non-crystalline Ga-Zn oxide of metal composition Ga:Zn = 5:1, Ga atom (neighbours O at 1.90, 1.92, 2.00 and 2.00 Å; H at 1.61 Å; nearest metal Ga at 2.93 Å; 1.61 Å from the defect) at an O vacancy with one H 2.1 Å away (charge -1; as H on metal; the missing O was bonded to 3 Ga; the metals nearest to the vacant site are Ga at 1.5 Å, Ga at 1.6 Å, Ga at 2.1 Å, Ga at 3.2 Å and Zn at 3.3 Å); LAK on r²SCAN geometries (remark: such values missed their lab check; a learned potential made the glass; metals trap two of the electrons); ⁷¹Ga quadrupolar coupling constant C_Q: -22.4 MHz; EFG asymmetry parameter η: 0.87
non-crystalline In-Ga oxide of metal composition In:Ga = 1:5, Ga atom (bonded to 4 O; 3.76 Å from the defect) at an O vacancy holding one H (charge +1; as H on metal; the missing O was bonded to 1 In and 2 Ga; nearest metals Ga at 1.7 Å, Ga at 1.8 Å, In at 2.6 Å, Ga at 3.3 Å and In at 3.7 Å); r2SCAN (remark: such values missed their lab check; a learned potential made the glass); ⁷¹Ga quadrupolar coupling constant C_Q: 15.9 MHz; EFG asymmetry parameter η: 0.79